Simulation summary

Q: What does r²SCAN give for Ag1 Ba1 N1 (space group C2/c) (+2.4% uniaxial strain along [010], other dimensions held)?
A: The avg. NN distance r_NN is 2.334 Å, the shortest bond length from Ba to its first coordination sphere is 2.770 Å and the longest Ba bond length in the first coordination shell is 3.001 Å.

Q: What does r²SCAN give for Cu1 P1 S1 Si1 (space group R3m) (on the lattice of CuSiAsS)?
A: The calculated bandgap energy is 0.4 eV.

Q: What does MS-PBEl give for LaMn2GeSi (space group I4mm) (+1% biaxial strain in the (001) plane)?
A: The density of states within about 0.2 eV of the Fermi energy is 0.618 states/eV per atom, the spin polarisation near the Fermi level is -47.98 %, the max. atomic spin moment m_s is 2.376 Bohr magnetons, the strain energy per atom is 2.021 meV per atom and the average in-plane normal stress (+ tensile, − compressive) is 2.035 GPa.

Task: estimate the HSE06+BSE result for Ca3 O8 V2 (space group C2/m).
Answer: lowest direct exciton binding energy 1.812 eV, first bright exciton energy E_X 3.964 eV and BSE refractive index at 589 nm 2.029
Experimentally, Ca3 O8 V2 (R3c) has a refractive index of 1.89 (single crystal).

Task: estimate the MACE-MPA-0 (machine-learned potential) result for Ge4 S1 Sn2 Te5 (space group P3m1).
Answer: elastic stiffness constant C44 12.01 GPa, ν (Hill average) 0.308, polycrystalline longitudinal elastic wave velocity v_l 2.821 km s⁻¹, polycrystalline shear wave velocity 1.485 km s⁻¹ and elastic Debye temperature θ_D 161.2 K

Q: What does r²SCAN give for Ba4 O12 Ru3 Ti1 (space group R-3m) (at 7.5 GPa) (remark: doubtful: the average over energy may be far from the value at the Fermi level itself, and can even change the other way)?
A: The density of states within about 0.4 eV of the Fermi energy is 0.298 states/eV per atom and the spin polarisation near the Fermi level is -53.57 %.

Q: What does r²SCAN give for Be4 Se5 Zn1 (space group I-4m2)?
A: The formation energy from the elements is -0.9 eV per atom.

Q: What does r2SCAN+D3(BJ) give for Hf1 S2 Se4 Ta2 (space group P3m1) (at 4 GPa)?
A: The volumetric strain is -7.630 %.

Task: estimate the MACE-MPA-0 (machine-learned potential) result for BaHgSb2 (space group P4/nmm) (remark: doubtful: it relaxed to a cell whose proportions differ from the given one's by over 8%; without LO-TO splitting).
Answer: highest phonon wavenumber at q = 0 (without LO–TO splitting) 116 cm⁻¹

Q: What does HSE give for Y3ScO6 (space group R3) (-0.8% uniaxial strain along [0001])?
A: The lattice constant a is 5.668 Å, the c lattice constant is 14.68 Å, the density is 4.971 g/cm3, the avg. NN distance r_NN is 2.161 Å, the shortest bond length from Sc to its first coordination sphere is 2.099 Å and the longest Sc bond length in the first coordination shell is 2.186 Å.

Task: estimate the r²SCAN result for Ge1 Li4 S6 Si1 (space group P1).
Answer: m_e* 1.30 mₑ

Task: estimate the r²SCAN result for Nb6MnMg (space group Pm-3) (on the lattice of Nb6MnAl).
Answer: calculated bandgap energy 0.0 eV